Calculated properties

Within GGA-PBEsol, ScPO$_{3}$ in R3m is found to have a c$_{33}$ of 79.29 GPa, a c$_{44}$ of 20.90 GPa, a Poisson's ratio (Voigt–Reuss–Hill average) of 0.374, an aggregate compressional wave velocity V$_{P}$ of 6.564 km s⁻¹, a S-wave velocity of the polycrystalline material of 2.947 km s⁻¹ and a Debye temperature derived from elastic moduli of 409.9 K.
Within GGA-PBEsol, LaPdNiGe$_{2}$ in P4/nmm is found to have a c$_{33}$ of 184.2 GPa, a c$_{44}$ of 70.44 GPa, a Poisson's ratio (Voigt–Reuss–Hill average) of 0.322, an aggregate compressional wave velocity V$_{P}$ of 4.756 km s⁻¹, a S-wave velocity of the polycrystalline material of 2.439 km s⁻¹ and a Debye temperature derived from elastic moduli of 312.6 K.
Sn$_{2}$Si$_{5}$C in I$\bar{4}$ was studied in r²SCAN, where its c$_{33}$ equals 150.9 GPa, its c$_{44}$ equals 81.80 GPa, its Poisson's ratio (Voigt–Reuss–Hill average) equals 0.221, its aggregate compressional wave velocity V$_{P}$ equals 6.688 km s⁻¹, its S-wave velocity of the polycrystalline material equals 4.000 km s⁻¹ and its Debye temperature derived from elastic moduli equals 486.7 K.
Within GGA-PBEsol, Sr2Rh4ZnSn3 in P-4m2 is found to have a c$_{33}$ of 144.4 GPa, a c$_{44}$ of 33.15 GPa and a Poisson's ratio (Voigt–Reuss–Hill average) of 0.362.
HfTi$_{2}$Se$_{6}$ in P$\bar{3}$1m was studied in rVV10, where its c$_{33}$ equals 43.27 GPa, its c$_{44}$ equals 12.13 GPa and its Poisson's ratio (Voigt–Reuss–Hill average) equals 0.248.
Within GGA-PBEsol, Sc$_{5}$Rh$_{4}$Sn in P4/mmm is found to have a c$_{33}$ of 182.1 GPa, a c$_{44}$ of 45.88 GPa, a Poisson's ratio (Voigt–Reuss–Hill average) of 0.311, an aggregate compressional wave velocity V$_{P}$ of 5.142 km s⁻¹, a S-wave velocity of the polycrystalline material of 2.693 km s⁻¹ and a Debye temperature derived from elastic moduli of 346.1 K.
CaLa$_{4}$Y in P4/mmm was studied in GGA-PBEsol, where its c$_{33}$ equals 41.13 GPa, its c$_{44}$ equals 21.27 GPa, its Poisson's ratio (Voigt–Reuss–Hill average) equals 0.244, its aggregate compressional wave velocity V$_{P}$ equals 3.014 km s⁻¹, its S-wave velocity of the polycrystalline material equals 1.753 km s⁻¹ and its Debye temperature derived from elastic moduli equals 177.7 K.
Y$_{2}$Hf$_{2}$Ir$_{3}$ in R$\bar{3}$m was studied in GGA-PBEsol, where its c$_{33}$ equals 136.6 GPa, its c$_{44}$ equals 70.94 GPa, its Poisson's ratio (Voigt–Reuss–Hill average) equals 0.285, its aggregate compressional wave velocity V$_{P}$ equals 3.948 km s⁻¹, its S-wave velocity of the polycrystalline material equals 2.163 km s⁻¹ and its Debye temperature derived from elastic moduli equals 262.7 K.
Within GGA-PBEsol, Ti$_{4}$C$_{2}$PSe in P$\bar{6}$m2 is found to have a c$_{33}$ of 360.0 GPa, a c$_{44}$ of 173.7 GPa, a Poisson's ratio (Voigt–Reuss–Hill average) of 0.214, an aggregate compressional wave velocity V$_{P}$ of 8.284 km s⁻¹, a S-wave velocity of the polycrystalline material of 4.995 km s⁻¹ and a Debye temperature derived from elastic moduli of 706.0 K.
CaPt$_{6}$B$_{2}$ in P6/mmm was studied in GGA-PBEsol, where its c$_{33}$ equals 428.8 GPa, its c$_{44}$ equals 13.58 GPa and its Poisson's ratio (Voigt–Reuss–Hill average) equals 0.391.
TiPdSi$_{2}$ in P4/mmm was studied in GGA-PBEsol, where its c$_{33}$ equals 234.3 GPa, its c$_{44}$ equals 30.56 GPa and its Poisson's ratio (Voigt–Reuss–Hill average) equals 0.430.
Within GGA-PBEsol, ScRuIn in P$\bar{6}$2m is found to have a c$_{33}$ of 140.8 GPa, a c$_{44}$ of 45.45 GPa and a Poisson's ratio (Voigt–Reuss–Hill average) of 0.425.
Within GGA-PBEsol, Ga$_{2}$SbS$_{4}$ in I4/m is found to have a c$_{33}$ of 99.60 GPa, a c$_{44}$ of 6.39 GPa, a Poisson's ratio (Voigt–Reuss–Hill average) of 0.251, an aggregate compressional wave velocity V$_{P}$ of 3.285 km s⁻¹, a S-wave velocity of the polycrystalline material of 1.893 km s⁻¹ and a Debye temperature derived from elastic moduli of 221.8 K.
Within rVV10, Mn$_{2}$NiO$_{8}$ in P$\bar{3}$ is found to have a c$_{33}$ of 36.73 GPa, a c$_{44}$ of 22.30 GPa, a max. atomic spin moment m$_{s}$ of 1.299 Bohr magnetons and a Poisson's ratio (Voigt–Reuss–Hill average) of 0.175.
TiMnSb in P4/nmm was studied in GGA-PBEsol, where its c$_{33}$ equals 235.1 GPa, its c$_{44}$ equals 22.67 GPa, its Poisson's ratio (Voigt–Reuss–Hill average) equals 0.329, its aggregate compressional wave velocity V$_{P}$ equals 5.048 km s⁻¹, its S-wave velocity of the polycrystalline material equals 2.546 km s⁻¹ and its Debye temperature derived from elastic moduli equals 332.8 K.
Within r²SCAN, Mo$_{2}$V$_{3}$Co in R$\bar{3}$m is found to have a c$_{33}$ of 407.1 GPa, a c$_{44}$ of 60.22 GPa, a Poisson's ratio (Voigt–Reuss–Hill average) of 0.355, an aggregate compressional wave velocity V$_{P}$ of 6.400 km s⁻¹, a S-wave velocity of the polycrystalline material of 3.036 km s⁻¹ and a Debye temperature derived from elastic moduli of 427.3 K.